DFT results

Compound  Symmetry  System  Method  Calculated band gap [eV]
AgAl3Bi2Se2  P-4m2  -  DFT-HSE06  0.38
MgSnP2O8  C2/m, no. 12  +1% (010) biaxial strain, out-of-plane dimension fixed  DFT-HSE06  4.87
Zr6FeCu5  Immm, no. 71  -  DFT-r2SCAN  0.00
P3S3O2  I4/mmm, no. 139  -  TASK  0.00